When a neutral silver monovacancy (next to 6 Ag, 1 Al and 7 Mg) in Mg3Ag4Al (R-3m) (32-atom supercell, referenced to the pure elements) is calculated with r²SCAN+D3(BJ) (remark: doubtful: it includes the strain energy of another functional's geometry), the E_form is 0.87 eV.
When the (100) surface of Y2Pd2Cu3 (C2/m) (13.3 Å film) is calculated with GGA-PBEsol, the γ_surf is 1.39 J/m^2.
When the Lu2Te3(11-20) surface (R-3) (7.3 Å thick film) is calculated with HSE06 hybrid DFT, the calculated Eg is 1.92 eV.
We ran r2SCAN meta-GGA on Co3Ga4 (R-3m) and found that its heat of formation is -0.17 eV per atom.
We ran HISS on the Co2Sn3(0001) surface (P6_3/mmc) (12.6 Å thick film) and found that its near-Fermi-level density of states (DOS, window half-width ≈ 0.2 eV) is 0.354 states/eV per atom.
We ran SevenNet-l3i5 (machine-learned potential) on Sr substituting for Zr (6-fold site) in Zr3AlC2 MAX phase (P63/mmc) (1 in 18) and found that its ΔE_sub is 4.86 eV.
When a neutral oxygen monovacancy in MnPd2O6 (P-31m) (27-atom simulation cell) is calculated with r²SCAN+rVV10, the total spin magnetic moment of the cell is 9 Bohr magnetons and the maximum local spin moment is 2.681 Bohr magnetons.
We ran r2SCAN meta-GGA on the BaNiGa2(001) surface (Cmcm) (14.1 Å thick film) and found that its WF is 3.11 eV.
When Si substituting for As in Ti4As3 (I-43d) (1 in 12) is calculated with PET-OMAD-S (machine-learned potential), the ΔE_sub is 0.40 eV.
When Te2SeSO8 (Cm) is calculated with HSE06 hybrid DFT, the calculated Eg is 4.21 eV.
When Sr4Ir3PtSi4 (I-42m) is calculated with PET-MAD-S 1.6 (machine-learned potential), the bulk modulus is 36 GPa.
When Ti2InS (R3m) is calculated with r2SCAN meta-GGA, the near-Fermi-level density of states (DOS, window half-width ≈ 0.4 eV) is 0.721 states/eV per atom.